First-principles data

At the r²SCAN ΔSCF on r²SCAN+rVV10 geometries level, an O atom (in C11H19O2; bonded to C, and to 2 Mo of the surface; one of 2 alike) of reacted 2,2,6,6-tetramethyl-3,5-heptanedione (enol) (split into C11H19O2 (on Mo) and H (on O)) on Mo(110)-(2×1) with 0.5 ML of O in threefold hollow sites (areal coverage of 0.55 per square nanometer) (remark: its lab check passed, but had no case like this; other products may be lower) shows a core-level O 1s binding energy (from the Fermi level, calibrated to one measured line) of 532.17 eV. According to r²SCAN molecular dynamics, the As PKA in AlAs (F4̄3m) (primary knock-on atom with 4 bonds to Al, given 32.6 eV of kinetic energy roughly 3° from [110], 33° from head-on with a bonded neighbor, aimed 0.2 Å wide of the As atom 4.0 Å ahead, one 144-atom simulation at 0 K) has a potential energy over the perfect crystal's (at 59.97 fs) of 16.04 eV, a potential energy over the perfect crystal's (at 89.89 fs) of 20.68 eV, a potential energy over the perfect crystal's (at 134.5 fs) of 22.42 eV, a potential energy over the perfect crystal's (at 202.79 fs) of 23.57 eV, a potential energy over the perfect crystal's (at 302.63 fs) of 20.27 eV and a potential energy over the perfect crystal's (at 452.71 fs) of 19.86 eV.